Calculated properties

Task: estimate the rSCAN result for hexagonal CsRbNi2Cl6 (space group P-6m2, hexagonal) (remark: doubtful: it includes the strain energy of another functional's geometry).
Answer: excess enthalpy over a mechanical mixture of P63/mmc CsNiCl3 and P63/mmc RbNiCl3 2.537 meV/atom